Simulation summary

Calculations on the reaction Hf(OiPr)4 → Hf(OiPr)3* + OiPr* (Hf(OiPr)4 = tetraisopropoxohafnium) at a full inhibitor layer of butanethiol (bound by BuSH → C4H9* + S* + ½ H2; 2.7 per nm²) on bare tungsten(110) (1.48 nm² slab cell, gas phase at 10 Pa) with transition-state theory on rev-vdW-DF2//r2SCAN+rVV10 (remark: not checked against measurements; an unconfirmed saddle; its electronic state is in doubt; the inhibitors move aside, over an unknown barrier; the product can fall back, so it assumes a further step that takes 1 s; with estimated vibrations) yield a log10 of the net rate per site in s⁻¹, ignoring competing reactions (150 °C) of -9.9, a log10 of the net rate per site in s⁻¹, ignoring competing reactions (250 °C) of -11.2 and a log10 of the net rate per site in s⁻¹, ignoring competing reactions (350 °C) of -12.4.
Calculations on the elementary step CH<sub>2</sub>NH<sub>2</sub>* → CHNH<sub>2</sub>* + H* on the Ru/Si-terminated (110) surface of RuSi in the CsCl structure type with rev-vdW-DF2 yield a C-H distance in the transition state (breaking bond) of 1.60 Å, a magnitude of the transition state's imaginary frequency (rigid slab) of 805 cm-1, a net Bader charge on the adsorbate in the transition state of -0.73 e and a zero-point correction to the forward barrier of -0.13 eV.